Simulation summary

BEEF-vdW + harmonic transition-state theory on rescaled rev-vdW-DF2 geometries and vibrations run on diffusion of subsurface H toward the stepped Rh(211) surface, 0–2.15 Å → surface step for the most weakly bound of 9.9 H nm⁻² (7/cell), between the most stable sites of each, other adatoms on the surface, no tunneling (remark: not checked against measurements; the saddle leads to a state with another adatom moved) finished: log10 of the rate coefficient in 1/s at 200 °C = 10.5, log10 of the rate coefficient in 1/s at 300 °C = 10.9, log10 of the rate coefficient in 1/s at 400 °C = 11.2
rev-vdW-DF2 + harmonic transition-state theory run on N out-diffusion at the Ru(10-11) surface, 10.6 at./nm² of adsorbed N (7 per simulation cell), weakest-bound atom migrating from the deeper (2.15–4.3 Å) to the shallower (≤ 2.15 Å) subsurface region, most stable site in each, others as surface spectators (remark: not checked against measurements) finished: log10 of the rate coefficient in 1/s at 200 °C = 4.9, log10 of the rate coefficient in 1/s at 300 °C = 6.3, log10 of the rate coefficient in 1/s at 400 °C = 7.3
transition-state theory on r2SCAN+rVV10 run on methylated silica glass (SiCOH) with three Si atoms per methyl group (simulation cell Si30C10O55H30), reaction Si-CH3 + CH3OH → Si-OCH3 + CH4 of one molecule with one Si-CH3 bond, for one 1.83 Å Si–C bond selected for low product energy, attacked Si coordinated by 3 O and 1 C, leaving C by 3 H and 1 Si, at 110°, 111° and 112° to the breaking bond (remark: not checked against measurements; the glass is a bond-switching model; may be several orders of magnitude too high; no tunnelling or back reaction) finished: decadic logarithm of the rate coefficient in s⁻¹ for a molecule in the site neighbouring the bond at 25 °C = -25.7, decadic logarithm of the rate in s⁻¹, normalised per bond, with the dissolved molecules in equilibrium with 1 bar of gas at 25 °C = -27.1
transition-state theory on r2SCAN+rVV10 run on Nb2O5 glass, reaction Nb-O + NH3 → Nb-NH2 + H-O of one molecule with one Nb-O bond, one site chosen for a low-lying TS, d(Nb–O) = 1.84 Å, ∠Nb–O–Nb = 132°, 5 O on the attacked Nb, 2 Nb on the leaving O (remark: not checked against measurements; a learned potential made the glass; other bonds change too; may be several orders of magnitude too high; the search is unsure in glasses with a metal; no tunnelling or back reaction) finished: decadic logarithm of the rate coefficient in s⁻¹ for a molecule in the site neighbouring the bond at 25 °C = -5.3, decadic logarithm of the rate in s⁻¹, normalised per bond, with the dissolved molecules in equilibrium with 1 bar of gas at 25 °C = -5.3
rev-vdW-DF2 + harmonic transition-state theory run on inward diffusion of N at the Si/Ti-terminated TiSi(210) surface, axes b < c < a, 1.0 N atoms/nm², from its most stable site on the surface to that up to 2.15 Å deep (remark: not checked against measurements; a lower route may have been missed) finished: log10 of the rate coefficient in 1/s at 200 °C = 1.3, log10 of the rate coefficient in 1/s at 300 °C = 3.4, log10 of the rate coefficient in 1/s at 400 °C = 4.8
BEEF-vdW + harmonic transition-state theory on rescaled rev-vdW-DF2 geometries and vibrations run on migration of atomic phosphorus into the Ir(211) stepped surface, 1.4 P atoms per nm², from the lowest-energy adsorption site to the lowest-energy subsurface site at depth ≤ 2.15 Å (remark: not checked against measurements; the saddle leads to a state with a displaced host atom) finished: log10 of the rate coefficient in 1/s at 200 °C = -15.8, log10 of the rate coefficient in 1/s at 300 °C = -10.9, log10 of the rate coefficient in 1/s at 400 °C = -7.4
RPBE + harmonic transition-state theory on rescaled rev-vdW-DF2 geometries and vibrations run on inward diffusion of H at the Si-terminated hexagonal MoSi2(10-11) surface, hydrogen coverage 1.4 nm⁻², from the most favorable site on the surface to the most favorable one at most 2.15 Å beneath it, neglecting quantum tunneling (remark: not checked against measurements) finished: log10 of the rate coefficient in 1/s at 200 °C = 1.7, log10 of the rate coefficient in 1/s at 300 °C = 3.8, log10 of the rate coefficient in 1/s at 400 °C = 5.3
transition-state theory on r2SCAN+rVV10 run on borophosphosilicate glass (BPSG) with 3 B and 2 P atoms per 14 Si atoms (Si28B6P4O75 cell), reaction B-O + H2S → B-SH + H-O of one molecule with one B-O bond, at one 1.37 Å bond of the attacked BO3 unit, selected for low transition-state energy, the leaving O bridging 1 B and 1 Si at an angle of 127° (remark: not checked against measurements; the glass is a bond-switching model; may be several orders of magnitude too high; no tunnelling or back reaction) finished: decadic logarithm of the rate coefficient in s⁻¹ for a molecule in the site neighbouring the bond at 25 °C = -6.4, decadic logarithm of the rate in s⁻¹, normalised per bond, with the dissolved molecules in equilibrium with 1 bar of gas at 25 °C = -12.7